First-principles data

According to HSE06@PBE, LiSbSe2 (#8) has a calculated E_gap of 0.24 eV.
At the CHGNet 0.3.0 (machine-learned potential) level, KLiTa2O6 (R3) (+1.2% biaxial strain in the (0001) plane) shows a volume per atom of 13.1 Å³ per atom.
At the DFT-PBEsol level, YSc2InN4 (#160) ((0001) in-plane biaxial strain of -2.4%) shows a directionally averaged hole effective mass (harmonic mean) of 0.402 m₀, a strain energy per atom of 20.27 meV per atom and a mean in-plane normal stress in the tension-positive convention of -11.21 GPa.
At the DFT-PBE level, K4ZnBiAs (R3m) shows a lowest zone-centre optic mode frequency (negative when imaginary) of 25.26 1/cm.
According to DFT-PBE, an ultrathin sheet of MoS2 (in-plane ε_xx = ε_yy = +0.5%) has a strain energy per atom of 0.669 meV per atom and a mean normal membrane stress (tension positive) of 0.809 N/m.
According to DFT-HSE06, CaPbHf2O6 (#123) has a calculated E_gap of 4.15 eV.
According to PET-OMAD-S (machine-learned potential), TaNbN2 (P-6m2) has a Voigt–Reuss–Hill shear modulus of 180.3 GPa, a Hill-averaged Young's modulus of 451.9 GPa, a single-crystal elastic constant C11 of 528.1 GPa, a single-crystal elastic constant C12 of 201.8 GPa, a single-crystal elastic constant C13 of 187.4 GPa and a single-crystal elastic constant C33 of 538.7 GPa.
At the B3PW91 level, ordered Ge0.25Si0.75 (#160) (at 2 GPa) shows a calculated lowest direct band-gap energy E_dir of 2.337 eV.